Calculated properties

## epsilon-FeSi in P213, (001) surface, 11.2 Å film
PBE results
remark: doubtful: the average over energy may be far from the value at the Fermi level itself, and can even change the other way
electronic DOS in a window of about ±0.2 eV centered on the Fermi energy: 1.157 states/eV per atom

## intermetallic Hg2In(1 0 0) slab in I4/mmm, slab thickness = 5.5 Å
PBE+D3 results
electronic DOS in a window of about ±0.2 eV centered on the Fermi energy: 0.644 states/eV per atom

## In2PSb in R-3m, (11-20) surface, 7.9 Å film
PBEsol results
remark: doubtful
electronic DOS in a window of about ±0.2 eV centered on the Fermi energy: 0.487 states/eV per atom

## intermetallic Ag3Zn(1 1 1) slab in Pm-3m, slab thickness = 4.6 Å
vdW-DF results
electronic DOS in a window of about ±0.2 eV centered on the Fermi energy: 0.333 states/eV per atom

## RuZr, (110) film, about 11 Å thick, with Mo for the outermost Ru
PBEsol results
electronic DOS in a window of about ±0.2 eV centered on the Fermi energy: 0.911 states/eV per atom

## hexagonal close-packed Al(10-10) slab, slab thickness = 7.4 Å
PW91 results
remark: doubtful
electronic DOS in a window of about ±0.2 eV centered on the Fermi energy: 0.419 states/eV per atom

## FeB-type TiSi in Pnma
PBE results
electronic DOS in a window of about ±0.2 eV centered on the Fermi energy: 0.298 states/eV per atom

## intermetallic FeCoPt2(1 1 0) slab in Pmmm, slab thickness = 6.5 Å
BLYP results
electronic DOS in a window of about ±0.2 eV centered on the Fermi energy: 1.005 states/eV per atom
near-E_F spin polarization: -64.77 %
maximum local spin moment: 3.118 μB

## nickel copper antimonide (NiCuSb2) in P-3m1, (10-10) slab, slab thickness = 3.5 Å
r2SCAN results
electronic DOS in a window of about ±0.2 eV centered on the Fermi energy: 0.415 states/eV per atom

## TiSnS4 in C2/m, sheet, 2 layers
PBE results
remark: doubtful
electronic DOS in a window of about ±0.2 eV centered on the Fermi energy: 0.141 states/eV per atom

## thorium ruthenium germanide (ThRu2Ge2) in I4/mmm
PBEsol results
electronic DOS in a window of about ±0.2 eV centered on the Fermi energy: 0.494 states/eV per atom

## cubic TiC(0 0 1) slab, slab thickness = 6.4 Å
r2SCAN results
electronic DOS in a window of about ±0.2 eV centered on the Fermi energy: 0.168 states/eV per atom